Simulation summary

H1 O7 Rb1 Se2 Zn2 (P-1) was studied in DFT-r2SCAN, where its electrons per atom (filled shells, Rb 4p) equals 6.0, its band centre from the valence band top (filled shells, Rb 4p) equals -8.62 eV, its electrons per atom (filled shells, Zn 3d) equals 9.9, its band centre from the valence band top (filled shells, Zn 3d) equals -4.10 eV, its electrons per atom (filled shells, H 1s) equals 0.3 and its band centre from the valence band top (filled shells, H 1s) equals -5.54 eV.

Within DFT-r2SCAN, F6 Fr2 Rb1 Yb1 (Fm-3m) is found to have a mean Bader basin volume (Fr) of 41.6 Å³, a mean Bader basin volume (Rb) of 24.0 Å³, a mean Bader basin volume (Yb) of 11.9 Å³ and a mean Bader basin volume (F) of 17.6 Å³.